Computed values

Within LAK on r2SCAN geometries, a Ga atom (bonded to 4 O and 1 H; to 4 O without the defect; 1.88 Å from the defect) at interstitial H (charge -1; as H on metal; nearest metals In at 1.7 Å, Ga at 1.9 Å, Zn at 2.9 Å, Ga at 3.0 Å and Ga at 3.2 Å) in a-InGaZnO (In:Ga:Zn = 3:1:2) (remark: such values missed their lab check; a learned potential made the glass; usually not the lowest form at this charge) is found to have a C_Q(⁷¹Ga) of 21.6 MHz.
a-In-Ga-Zn-O (In:Ga:Zn = 3:2:1) containing an H_i defect (S8 (174-atom structural model)) was studied in HSE06 hybrid DFT (remark: a learned potential made the glass; the activation energy is too high, to judge by measurements), where its minimax barrier for long-range diffusion starting at the lowest-energy site, charge state +1 equals 1.11 eV.
Within B2GP-PLYP-D3(BJ)//ωB97X-D3(BJ), CH2FCH2F → CH2F + CH2F (gas phase) (parent molecule: 1,2-difluoroethane) (remark: not checked against measurements) is found to have a ΔE_diss(0 K) of 3.82 eV.
the reaction BH2OC(CF3)(CHC(CF3)(O))* → BHOC(CF3)(CHC(CF3)(O))* + H* on Ir(211) was studied in harmonic transition-state theory on optB88-vdW//rev-vdW-DF2 (remark: the same calculation in rev-vdW-DF2 missed its lab check on barriers; a bond is so stretched that an adsorbate may be little more than its pieces; the barrier may be far too high, as the path may not begin at the reactant's lowest pose), where its log10 of the rate constant of the forward reaction in s⁻¹ at 200 °C equals 8.6, its log10 of the rate constant of the forward reaction in s⁻¹ at 300 °C equals 9.4 and its log10 of the rate constant of the forward reaction in s⁻¹ at 400 °C equals 9.9.
The etch step *Al + *F → AlF(g) (the Al is an adatom, and takes F from the terrace) on Al(111) whose terrace holds 0.9 F atoms per nm² (1.10 nm² supercell) was studied in RPBE//r2SCAN+rVV10 (remark: not checked against measurements; a higher saddle may lie on the way), where its activation energy equals 0.03 eV, its reverse activation energy from the adsorbed products equals 0.15 eV and its overall barrier including desorption (largest rise from any state to a later one) equals 0.55 eV.
a free-standing (101) slab of polar orthorhombic (Pca21) ZrO2 with 8 cation layers (polar axis along c, 5 H2O adsorbed on each surface per 37 Å² cell) was studied in r2SCAN+rVV10 (remark: not checked against measurements; it may have no barrier to the lower form; only metastable), where its interlayer relaxation between cation layers 1 and 2 relative to the bulk (numbered from the positive polar surface) equals -8.9 %, its interlayer relaxation between cation layers 2 and 3 relative to the bulk (numbered from the positive polar surface) equals 2.9 %, its interlayer relaxation between cation layers 3 and 4 relative to the bulk (numbered from the positive polar surface) equals 1.3 %, its interlayer relaxation between cation layers 4 and 5 relative to the bulk (numbered from the positive polar surface) equals 0.8 %, its interlayer relaxation between cation layers 5 and 6 relative to the bulk (numbered from the positive polar surface) equals 1.1 % and its interlayer relaxation between cation layers 6 and 7 relative to the bulk (numbered from the positive polar surface) equals 1.0 %.
Within r2SCAN meta-GGA, a Ga atom (bonded to 4 O; 3.69 Å from the defect) at an O vacancy (charge 0; the missing O was bonded to 2 Ga and 1 Zn; nearest metals Ga at 1.6 Å, Ga at 1.6 Å, Zn at 2.4 Å, Zn at 3.2 Å and Zn at 3.6 Å) in a-InGaZnO (In:Ga:Zn = 1:1:2) (remark: such values missed their lab check; a learned potential made the glass) is found to have a C_Q(⁷¹Ga) of 11.9 MHz and a η (EFG) of 0.32.
Within r2SCAN+rVV10 on r2SCAN geometries, an extra Au atom in amorphous As2Se3 (charge -1, Fermi level at mid-gap, mean over cells' lowest sites) (remark: not checked against measurements; a learned potential made the glass; the guest binds to a flaw of the glass in some cells) is found to have a dissolution energy relative to bulk Au of 0.04 eV and a dissolution energy with respect to a free Au atom of -3.78 eV.
Within HSE06 on r2SCAN geometries, a Ga atom (neighbours O at 1.85, 1.85, 1.86 and 1.93 Å; nearest metal Ga at 3.02 Å; 2.45 Å from the defect) at interstitial H (charge +1; as a hydroxyl; nearest metals Ga at 2.5 Å, Zn at 2.7 Å, In at 2.9 Å, Ga at 3.0 Å and In at 3.0 Å) in reduced-density amorphous InGaZnO4 (ρ = 5.24 g cm⁻³) (remark: such values missed their lab check; a learned potential made the glass) is found to have a C_Q(⁷¹Ga) of 21.5 MHz and a η (EFG) of 0.46.
the aqueous oxidation of the Si-Si bond of SiF-Si across the dimer of a nine-atom cage cut from Si(100) and capped with H (a cluster model of silicon) by HO2⁻ (extra explicit H2O: 3, etchant: 1 mol/L, reaction type: multistep oxidation) was studied in B3LYP-D4/C-PCM (remark: this method missed its lab check), where its Gibbs free energy rise ΔG (25 °C, between the two barrier-defining points of ωB97M-V) equals 42.8 kJ mol⁻¹.
Within r2SCAN + T-matrix and Boltzmann transport, the point defect Zn_C in cubic diamond (C) (q = -2, without phonon-carrier scattering) (remark: this method missed its lab check on dopants that give free carriers) is found to have a critical defect density nc for a 10% loss of lattice thermal conductivity (LTC) at 300 K of 1.4e+18 cm^-3 and a critical defect density nc for a 50% loss of lattice thermal conductivity (LTC) at 300 K of 2.1e+19 cm^-3.
the reaction cyclo[CH2CH2CHCHCH]* → CpH* + H* on Al-terminated θ-CuAl2(001) was studied in rev-vdW-DF2 (remark: this method missed its lab check), where its Ea from the adsorbed reactant equals 1.09 eV.
Y-substituted m-phase Hf0.5Zr0.5O2 (P21/c) with an Y cation fraction of 12.5% and a compensating O-vacancy fraction of 3.12% (cell and ions relaxed to zero stress, single Hf14Zr14Y4O62 SQS cell) was studied in HSE06 on r2SCAN+rVV10 geometries (remark: not checked against measurements), where its energy above the polar orthorhombic phase (Pca2_1) equals -39.8 meV per formula unit.
the gas-phase ion-pair formation e⁻ + WOF4(OMe2) → WOF3(OMe2)⁺ + F⁻ + e⁻ was studied in ωB97M-V//ωB97X-D3(BJ) (remark: not checked against measurements), where its thermodynamic energy threshold E_thr at 0 K equals 9.19 eV.
Within r2SCAN meta-GGA, a Zn atom (bonded to 4 O; 3.82 Å from the defect) at an O vacancy (charge 0; the missing O was bonded to 1 In and 3 Zn; nearest metals Zn at 1.7 Å, In at 1.9 Å, Zn at 1.9 Å, Zn at 2.2 Å and Zn at 3.0 Å) in a-In-Zn-O (cation ratio In:Zn = 1:3) (remark: not checked against measurements; a learned potential made the glass; it may ionize in a larger cell; with the core hole its sign may differ) is found to have an initial-state contribution to the Zn 1s binding energy shift from the average over Zn atoms in the defect-free film of 0.20 eV and a ΔEB(Zn 1s, initial state) with respect to the same site in the defect-free cell of 0.03 eV.
Within r2SCAN meta-GGA, Si on N's site next to a vacancy of N in β-Si3N4 (P63/m) (on the N site with 3 Si neighbours at a mean 1.73 Å and the N site with 3 Si neighbours at a mean 1.74 Å, net spin 0 μB at charge +2 and 1 μB at charge +1, in a metastable form at charge +1) (remark: such values missed their lab check) is found to have a PL band width W(0 K) for electron capture by the +2 state of 0.53 eV and an emission bandwidth at 0 K for hole capture by a center of charge +1 of 0.53 eV.
Diffusion of interstitial nitrogen in Hf (P6_3/mmc, No. 194) (fast-diffusion direction, little anisotropy, 1 bar N2 atmosphere, dilute-limit model excluding compound formation) was studied in r2SCAN + harmonic transition-state theory (remark: this method missed its lab check on diffusivities; beyond the dilute limit, so only a formal value), where its log₁₀[Φ/(atoms m⁻¹ s⁻¹)] at 100 °C equals 38.6, its log₁₀[Φ/(atoms m⁻¹ s⁻¹)] at 400 °C equals 29.5 and its log₁₀[Φ/(atoms m⁻¹ s⁻¹)] at 800 °C equals 25.4.
The point defect Mg_i in Si2CN4 (Aea2, No. 41) was studied in DD-RSH-CAM, where its closest magnesium–nitrogen distance, charge state +2 equals 2.13 Å and its closest magnesium–nitrogen distance, charge state +1 equals 2.03 Å.
HI on amorphous Al2O3 with 7.2 OH/nm² (undissociated, 0.90 molecules/nm²) was studied in HSE06-D3//r2SCAN+rVV10 (remark: not checked against measurements; one small patch, and a learned potential made the glass; the surface is metastable, as it has a lower form; at best metastable, as a reacted form is lower in r2SCAN+rVV10), where its adsorption energy, defined as E(adsorbate/surface) − E(surface) − E(free adsorbate) equals -0.54 eV.
a single Co adatom on a pseudomorphic Co bilayer on the Cu(111) surface was studied in transition-state theory on PBEsol (remark: not checked against measurements; the added element's arrangement is assumed), where its surface-diffusion hop rate per path, lowest-barrier direction, 25 °C equals 5.2e+09 s⁻¹, its surface-diffusion hop rate per path, lowest-barrier direction, 100 °C equals 1.9e+10 s⁻¹ and its surface-diffusion hop rate per path, lowest-barrier direction, 250 °C equals 8e+10 s⁻¹.
Within r2SCAN ΔSCF on HSE06 geometries, an O atom (bonded to 2 Hf at 2.13 to 2.22 Å and 2 Zr at 2.20 to 2.26 Å; 4.9 Å from the defect's centre; 2.4 Å into the orthorhombic Hf0.5Zr0.5O2 from the interface) at an O vacancy (charge 0; 2.1 Å into the amorphous SiO2 from the interface) in a stack of orthorhombic Hf0.5Zr0.5O2(100)/amorphous SiO2 stack (remark: atoms' shifts narrowly missed their lab check; one small model of the interface; the alloy is an ordered stand-in) is found to have a core-level O 1s binding-energy shift (relative to the mean line inside the orthorhombic Hf0.5Zr0.5O2 without the defect) of 0.25 eV.
Within ωB97M-V//ωB97X-D3(BJ), the loss of neutral CO from gas-phase B(CO)⁻ to give B⁻ (remark: not checked against measurements) is found to have a fragmentation energy at 0 K of 2.50 eV.
Within ωB97M(2)//PBE0-D3(BJ), the gas-phase reaction SiH3(NCO) → SiH2 + HNCO (remark: not checked against measurements) is found to have an enthalpy of activation at 298 K (one step) of 335.8 kJ mol⁻¹.
Within r2SCAN on PBEsol geometries, randomly placed Ti atoms on Si sites in TiSi (Pnma, No. 62) (12.0 defects per 100 lattice sites, i.e. 24% of the Si sublattice) (remark: run without spin, though such a defect may be magnetic; the lattice partly rebuilt itself on relaxing; a cell changed shape, which a film might not allow) is found to have a N(EF) of 0.73 states/(eV atom).